DFT results

Compound, Space group, Case, Method, Result
As2Ga2InP, P3m1, uniaxial strain ∥ [11-20]: +3%, GFN1-xTB (tight binding), "energy relative to the unstrained cell 4.645 meV/atom; uniaxial stress, positive in tension 2.040 GPa"
ordered Si0.5Sn0.5, R-3m, +2% biaxial strain parallel to (11-20), LDA, "energy relative to the unstrained cell 8.831 meV/atom; mean in-plane stress, positive in tension 2.609 GPa"
Ag2Se, Fm-3m, -1.2% biaxial strain in the (001) plane, PBE, "energy relative to the unstrained cell 0.148 meV/atom; mean in-plane stress, positive in tension -0.094 GPa"
Ti2AgCu3Al2, Pm, -4.5% biaxial strain in the (010) plane, PET-OMat-S (machine-learned potential), "energy relative to the unstrained cell 46.68 meV/atom; mean in-plane stress, positive in tension -12.59 GPa"
MgCo6Si4Ge2, P3m1, -1% biaxial strain in the (0001) plane, SevenNet-l3i5 (machine-learned potential), "energy relative to the unstrained cell 2.568 meV/atom; mean in-plane stress, positive in tension -3.388 GPa"
Cr3Si-type Nb3Sb, -, -0.8% biaxial strain parallel to (001), PBEsol, "energy relative to the unstrained cell 3.007 meV/atom; mean in-plane stress, positive in tension -3.021 GPa"
Rb4Au7Sn2, R-3m, +0.75% uniaxial strain along [0001], PET-OMat-S (machine-learned potential), "energy relative to the unstrained cell 0.253 meV/atom; uniaxial stress, positive in tension 0.337 GPa"
Na2Li3F5, I4/mmm, "+3% biaxial strain in the (001) plane, other dimensions held", PET-MAD-S 1.6 (machine-learned potential), "energy relative to the unstrained cell 7.387 meV/atom; mean in-plane stress, positive in tension 3.616 GPa"